Calculated properties

Crystal	Symmetry	System	Functional	Remark	Result
In<sub>2</sub>Al<sub>5</sub>	C2/m, No. 12	(100) slab, 8.9 Å thick film	DFT-PBEsol	doubtful	near-Fermi-level density of states (DOS, window half-width ≈ 0.2 eV) 0.426 states/eV per atom
NbReSi<sub>4</sub>	C2/m, No. 12	(100) slab, 11.9 Å thick film	DFT-PBE	-	surface energy per unit area 1.93 J m⁻²